Calculated properties

Q: What does a learned potential, which relaxed it where DFT didn't give for Li4Sb2S7 (space group P1)?
A: The volume, as a learned potential alone relaxes it is 22.07 Å³ per atom, the formation energy, as a learned potential alone relaxes it is -0.816 eV per atom and the energy above rivals, as a learned potential alone relaxes it is 63 meV per atom.

Task: estimate the a learned potential, which relaxed it where DFT didn't result for Y2Mn2O5 (space group P-4m2).
Answer: volume, as a learned potential alone relaxes it 13.92 Å³ per atom, formation energy, as a learned potential alone relaxes it -2.925 eV per atom and energy above rivals, as a learned potential alone relaxes it 199 meV per atom

Q: What does the learned potential PET-OMATPES, at its own relaxed structure and not DFT's give for Ba3NiO5 (space group I4/mcm, No. 140)?
A: The volume, as a learned potential alone relaxes it is 16.89 Å³ per atom, the formation energy, as a learned potential alone relaxes it is -2.281 eV per atom and the energy above rivals, as a learned potential alone relaxes it is 61 meV per atom.

Task: estimate the the learned potential PET-OMATPES, at its own relaxed structure and not DFT's result for CsMnPd4Ga3 (space group Cm, No. 8).
Answer: volume, as a learned potential alone relaxes it 20.63 Å³ per atom, formation energy, as a learned potential alone relaxes it -0.395 eV per atom and energy above rivals, as a learned potential alone relaxes it 185 meV per atom